Simulation summary

trigonal LiTa2S4 (space group P-3m1), spin polarisation off
functional: r²SCAN+rVV10
mass per unit volume: 6.87 g/cc
crystal binding energy relative to isolated atoms: 5.74 eV atom⁻¹
D(EF): 0.335 per eV per atom

La3RuPt2In3 (space group P-6)
functional: r2SCAN
enthalpy of formation: -0.86 eV atom⁻¹

MgAl2SnSb4 (space group I-4)
functional: r²SCAN+rVV10
mass per unit volume: 4.50 g/cc
formation energy ΔEcp relative to the most competing phases: 21 meV atom⁻¹
crystal binding energy relative to isolated atoms: 3.20 eV atom⁻¹

Zr6C5O (space group C2/m), (131) surface
functional: r2SCAN
surface formation energy: 1.65 J/m^2

rhombohedral TiSn27O42 (space group R3)
functional: HSE06
calculated SOC-corrected band gap: 2.95 eV

tetragonal Ba2LaReO6 (space group I4/m)
functional: r2SCAN
mass per unit volume: 7.29 g/cc
formation energy ΔEcp relative to the most competing phases: 31 meV atom⁻¹
crystal binding energy relative to isolated atoms: 6.08 eV atom⁻¹
D(EF): 0.27 per eV per atom

monoclinic Ca2FeGaO6 (space group P2_1/c)
functional: r²SCAN+U
mass per unit volume: 4.74 g/cc
formation energy ΔEcp relative to the most competing phases: 48 meV atom⁻¹

CdZn2Sn3N6 (space group I-42d)
functional: r²SCAN+rVV10
mass per unit volume: 6.73 g/cc
crystal binding energy relative to isolated atoms: 3.71 eV atom⁻¹

orthorhombic RuMo17S36 (space group Amm2)
functional: HSE06+D3
calculated bandgap: 1.11 eV

monoclinic Cs2Ir5O10 (space group C2/m)
functional: r2SCAN
remark: the magnetic order is undecided
maximum magnetic moment on an individual atom: 0.28 μ_B
spontaneous magnetization: 0.00 T
absolute spin polarisation at the Fermi level: 0.00 %
lowest energy among non-FM spin configurations, referenced to FM: -1 meV per magnetic atom

rhombohedral PbNb2S4 (space group R-3m)
functional: r²SCAN+rVV10
K0: 60 GPa

V2CN (space group P63/mmc)
functional: r2SCAN
mass per unit volume: 6.09 g/cc
formation energy ΔEcp relative to the most competing phases: 123 meV atom⁻¹
crystal binding energy relative to isolated atoms: 6.29 eV atom⁻¹
D(EF): 0.54 per eV per atom